MnWB$_{4}$ (space group #71) by PET-OMat-S (machine-learned potential) → volume 8 Å³/atom
SrCuO$_{6}$I (space group #149) by PBEsol+DMFT → computed band gap 2.1 eV
BeHF (space group #24) by SevenNet-l3i5 (machine-learned potential) → volume 11 Å³/atom
SrIrAs (space group #194) by rSCAN → computed band gap 0.0 eV
ZrHfRu (space group #107) by DFT-PBEsol → phonon-limited resistivity at 300 K 24 μΩ cm
TaWGe$_{2}$ (space group #6) by DFT-HSE06 → bulk modulus 190 GPa
Ag2NaInI4 (space group P2/m) by DFT-HSE06 → computed smallest direct gap 2.666 eV
Rb$_{2}$CsNbO$_{4}$ (space group #121) by sX-LDA → computed band gap 4.7 eV
Sr2SnO4 (space group Pbam) by DFT-r2SCAN → density 5.734 g/cm³, mean distance to the nearest neighbour 2.202 Å, lattice constant a 6.088 Å, lattice constant b 10.10 Å, lattice constant c 3.372 Å, mean distance from the Sr site to its 7 nearest neighbours 2.575 Å
HfCuSn (space group #187) by DFT-HSE06 → computed band gap 0.0 eV
In5GaP6 (space group P3m1) by PET-MAD-S 1.6 (machine-learned potential) → volume 25 Å³/atom
HfTaAg (space group P4/nmm) by GAM → density of states within about 0.2 eV of the Fermi level 0.951 states/eV per atom
Mo$_{2}$Ru$_{3}$Ni (space group #187), sheared by +2.25% between the [11-20] and [1-100] axes by DFT-PBEsol → computed band gap 0.0 eV
Cu$_{2}$ZnSnSe$_{3}$Te (space group #8), biaxial ε$_{∥}$ = -1.2%, (001) plane by PET-MAD-S 1.6 (machine-learned potential) → volume 24 Å³/atom
Ti$_{2}$Ga (space group #194) by DFT-PBEsol (remark: without LO-TO splitting) → highest zone-center phonon frequency 302 cm-1
lanthanum trialuminide (space group #59) by DFT-r2SCAN → density 4.111 g/cm³, mean distance to the nearest neighbour 2.870 Å, lattice constant a 4.557 Å, lattice constant b 6.267 Å, lattice constant c 6.219 Å, shortest distance from Al to another atom 2.734 Å; vs expt.: LaAl3 (P63/mmc): density = 4.12 g/cm³ (X-ray density)
La$_{2}$PtSe (space group #166) by DFT-PBEsol → elastic Debye temperature 200.3 K
Li2BeSiTe4 (space group I-4), at 6 GPa by DFT-r2SCAN → computed band gap 1.5 eV
Cr$_{2}$Mn$_{3}$Al (space group #123) by DFT-r2SCAN (remark: without LO-TO splitting) → highest zone-center phonon frequency 391 cm-1
Hf$_{3}$Mn$_{2}$In (space group #65) by HISS (remark: doubtful: a missing or small moment may come from starting with too little spin, or none) → lowest optical phonon at the zone centre (negative if imaginary) 72.98 cm⁻¹
Co4Si (space group I4/m) by DFT-PBEsol → density of states within about 0.4 eV of the Fermi level 1.283 states/eV per atom, spin polarisation near the Fermi level -34.45 %, largest spin moment on one atom 1.112 μB
Hf$_{4}$IrAg (space group #123) by optB88-vdW → density of states within about 0.4 eV of the Fermi level 0.590 states/eV per atom
YVO4 (space group I41/amd), -4.5% biaxial strain in the (001) plane by DFT-r2SCAN → energy relative to the unstrained cell 49.01 meV/atom, mean in-plane stress, positive in tension -14.12 GPa
solid hydrogen peroxide (HO), biaxial ε$_{∥}$ = +1.6%, (110) plane by HSE06+D3 → computed band gap 7.3 eV
W4Si3Ge (space group C2/m), on the lattice of Ti4Si3Ge by DFT-r2SCAN (remark: doubtful: a control may not isolate what it is meant to, or may not be quite as described) → density of states within about 0.2 eV of the Fermi level 0.669 states/eV per atom
SrSiAs$_{2}$ (space group #122) by DFT-PBEsol → hole mass (harmonic mean over directions) 0.231 m_e, shear modulus (Hill average) 20.18 GPa, Young's modulus (Hill average) 53.25 GPa, elastic constant C11 114.7 GPa, elastic constant C12 47.95 GPa
LiTiRhPb (space group #216) by DFT-HSE06 → computed smallest direct gap 1.963 eV
Ruddlesden-Popper Ba$_{2}$ZrO$_{4}$ (space group #139) by HSE06+BSE → refractive index at 589 nm with excitons 2.171
Ca$_{4}$H$_{6}$BrCl (space group #12) by DFT-r2SCAN → shortest distance from Ca to its first shell of neighbours 2.224 Å, longest distance from Ca to its first shell of neighbours 2.648 Å
In$_{2}$Ga$_{3}$BAs$_{6}$ (space group #25) by PET-OMat-S (machine-learned potential) → shear modulus (Hill average) 34.32 GPa, Young's modulus (Hill average) 86.93 GPa, Poisson's ratio (Hill average) 0.267, Vickers hardness (empirical estimate) 5.182 GPa, longitudinal speed of sound in a polycrystal 4.535 km/s, transverse speed of sound in a polycrystal 2.559 km/s
TaNb$_{2}$Au$_{3}$ (space group #123) by SG4 → lowest optical phonon at the zone centre (negative if imaginary) 68.06 cm⁻¹
K$_{2}$TeBr$_{4}$I$_{2}$ (space group #139) by DFT-PBEsol → mean electronic relative permittivity 4.869, long-wavelength refractive index (mean over directions) 2.207